| Compound | Symmetry | System | Theory | Remark | Result | lab value |
|---|---|---|---|---|---|---|
| Hf8N5 | P-4m2 | +1.2% uniaxial strain along [001] | r²SCAN | - | density of states within about 0.4 eV of the Fermi level 0.414 states/eV per atom; uniaxial stress, positive in tension 3.436 GPa | - |
| InMo₄S₈ | #216 | - | GGA-PBEsol | doubtful | density of states within about 0.4 eV of the Fermi level 0.375 states/eV per atom; spin polarisation near the Fermi level -16.72 % | - |
| MnAu | Pm-3m | +0.5% uniaxial strain along [001] | vdW-DF | - | density of states within about 0.4 eV of the Fermi level 0.623 states/eV per atom; largest spin moment on one atom 4.197 μB; energy relative to the unstrained cell 0.059 meV/atom; uniaxial stress, positive in tension 0.179 GPa | unstrained MnAu (body-centred tetragonal, c/a < 1, P4/mmm): ordered moment 4.2 μB (for Mn) |
| TaMo3As4 | Cmc21 | +2.25% shear strain between [001] and [010] | GGA-PBE | - | density of states within about 0.4 eV of the Fermi level 0.611 states/eV per atom; energy relative to the unstrained cell 3.272 meV/atom; shear stress 2.765 GPa | - |
| Ti2NbN3 | Pmmm | - | LDA | - | density of states within about 0.4 eV of the Fermi level 0.444 states/eV per atom | - |
| NbS₈W₃ | #187 | - | r²SCAN | doubtful | density of states within about 0.4 eV of the Fermi level 0.181 states/eV per atom | - |
| Hf₅N₆Zr | #187 | (0001) in-plane biaxial strain of -1% | GGA-PBEsol | - | density of states within about 0.4 eV of the Fermi level 0.255 states/eV per atom; energy relative to the unstrained cell 5.148 meV/atom; mean in-plane stress, positive in tension -6.698 GPa | - |
| Mn₃O₈Ru | #6 | uniaxial [100] strain of +0.8% | GGA-PBE | not the ground state; doubtful | density of states within about 0.4 eV of the Fermi level 0.232 states/eV per atom; spin polarisation near the Fermi level 35.03 %; largest spin moment on one atom 2.784 μB; energy relative to the unstrained cell 0.060 meV/atom; uniaxial stress, positive in tension 0.397 GPa | - |
| Al₄CuMgO₈ | #216 | - | GGA-PBE | doubtful | density of states within about 0.4 eV of the Fermi level 0.236 states/eV per atom; spin polarisation near the Fermi level -80.15 % | - |
| C₆Si₅Ta | #156 | - | r²SCAN | - | density of states within about 0.4 eV of the Fermi level 0.156 states/eV per atom | - |
| HfNbS₈Sn₂ | #8 | - | PBE+D3(BJ) | - | density of states within about 0.4 eV of the Fermi level 0.215 states/eV per atom | - |
| MnFePtNi | Pmmm | - | r2SCAN+rVV10 | - | density of states within about 0.4 eV of the Fermi level 0.618 states/eV per atom; largest spin moment on one atom 3.638 μB | - |